First-principles data

crystal  space group  theory  volume [Å3/atom]
Ru3Ir  Imm2  PBEsol  13.5